Simulation summary

The 99Ru Mössbauer spectrum of CuMnRuO6 (space group No. 15) was studied in r²SCAN, where its Ru isomer shift δ (vs. Ru metal) equals 0.21 mm/s, its nuclear quadrupole coupling constant of ruthenium equals -0.41 mm/s, its electric field gradient (EFG) V_zz at ruthenium nuclei equals -5.28 ×10²¹ V/m² and its EFG asymmetry parameter η at the Ru site equals 0.02. The 99Ru Mössbauer spectrum of RuIrP (space group No. 216) was studied in r²SCAN, where its Ru isomer shift δ (vs. Ru metal) equals -0.50 mm/s and its nuclear quadrupole coupling constant of ruthenium equals 0.00 mm/s. Within r²SCAN, the 99Ru Mössbauer spectrum of NiRuF6 (space group No. 148) is found to have a Ru isomer shift δ (vs. Ru metal) of -0.37 mm/s, a nuclear quadrupole coupling constant of ruthenium of 1.86 mm/s, an electric field gradient (EFG) V_zz at ruthenium nuclei of 24.0 ×10²¹ V/m² and an EFG asymmetry parameter η at the Ru site of 0.05. Within r²SCAN, the 99Ru Mössbauer spectrum of La2RuRh3As4 (space group No. 115) is found to have a Ru isomer shift δ (vs. Ru metal) of -0.61 mm/s, a nuclear quadrupole coupling constant of ruthenium of -0.44 mm/s, an electric field gradient (EFG) V_zz at ruthenium nuclei of -5.64 ×10²¹ V/m² and an EFG asymmetry parameter η at the Ru site of 0.00. The 99Ru Mössbauer spectrum of Ru2TiSn (space group No. 123) was studied in r²SCAN, where its Ru isomer shift δ (vs. Ru metal) equals -0.47 mm/s, its nuclear quadrupole coupling constant of ruthenium equals -0.20 mm/s, its electric field gradient (EFG) V_zz at ruthenium nuclei equals -2.60 ×10²¹ V/m² and its EFG asymmetry parameter η at the Ru site equals 0.91. The 99Ru Mössbauer spectrum of MgMn3Ru3P4 (space group No. 187) was studied in r²SCAN, where its Ru isomer shift δ (vs. Ru metal) equals -0.46 mm/s, its nuclear quadrupole coupling constant of ruthenium equals -0.55 mm/s, its electric field gradient (EFG) V_zz at ruthenium nuclei equals -7.09 ×10²¹ V/m² and its EFG asymmetry parameter η at the Ru site equals 0.96. Within r²SCAN, the 99Ru Mössbauer spectrum of RuPd2Pt8 (space group No. 12) is found to have a Ru isomer shift δ (vs. Ru metal) of -0.39 mm/s, a nuclear quadrupole coupling constant of ruthenium of -0.10 mm/s, an electric field gradient (EFG) V_zz at ruthenium nuclei of -1.23 ×10²¹ V/m² and an EFG asymmetry parameter η at the Ru site of 0.10. Within r²SCAN, the 99Ru Mössbauer spectrum of TiRuP (space group Pnma) is found to have a Ru isomer shift δ (vs. Ru metal) of -0.30 mm/s, a nuclear quadrupole coupling constant of ruthenium of 0.26 mm/s, an electric field gradient (EFG) V_zz at ruthenium nuclei of 3.30 ×10²¹ V/m² and an EFG asymmetry parameter η at the Ru site of 0.11. Within r²SCAN, the 99Ru Mössbauer spectrum of RuCuAl (space group No. 65) is found to have a Ru isomer shift δ (vs. Ru metal) of -0.41 mm/s, a nuclear quadrupole coupling constant of ruthenium of -0.19 mm/s, an electric field gradient (EFG) V_zz at ruthenium nuclei of -2.49 ×10²¹ V/m² and an EFG asymmetry parameter η at the Ru site of 0.49. Within r²SCAN, the 99Ru Mössbauer spectrum of YSc2Ru (space group No. 63) is found to have a Ru isomer shift δ (vs. Ru metal) of 0.29 mm/s, a nuclear quadrupole coupling constant of ruthenium of 0.39 mm/s, an electric field gradient (EFG) V_zz at ruthenium nuclei of 5.08 ×10²¹ V/m² and an EFG asymmetry parameter η at the Ru site of 0.44. Within r²SCAN, the 99Ru Mössbauer spectrum of La5Ru2Sn (space group No. 140) is found to have a Ru isomer shift δ (vs. Ru metal) of 0.21 mm/s, a nuclear quadrupole coupling constant of ruthenium of -0.16 mm/s, an electric field gradient (EFG) V_zz at ruthenium nuclei of -2.11 ×10²¹ V/m² and an EFG asymmetry parameter η at the Ru site of 0.42. Within r²SCAN, the 99Ru Mössbauer spectrum of Zr5RuRh4 (space group No. 123) is found to have a Ru isomer shift δ (vs. Ru metal) of -0.02 mm/s, a nuclear quadrupole coupling constant of ruthenium of 0.13 mm/s, an electric field gradient (EFG) V_zz at ruthenium nuclei of 1.72 ×10²¹ V/m² and an EFG asymmetry parameter η at the Ru site of 0.00.